ZrFe₄Zn₈ [No. 139] / r²SCAN / Zr-site Vzz 6.98 ×10²¹ V/m² / EFG asymmetry (Zr) 0.00 / magnitude of the Zr quadrupole coupling constant 29.7 MHz / highest pure quadrupole resonance frequency of zirconium 8.91 MHz / Fe-site Vzz -8.75 ×10²¹ V/m² / EFG asymmetry (Fe) 0.59
Ba2ZnGa4Al3 [P-4m2] / r²SCAN / Ba-site Vzz 3.60 ×10²¹ V/m² / EFG asymmetry (Ba) 0.49 / magnitude of the Ba quadrupole coupling constant 20.5 MHz / highest pure quadrupole resonance frequency of barium 10.7 MHz / Zn-site Vzz -2.80 ×10²¹ V/m² / EFG asymmetry (Zn) 0.00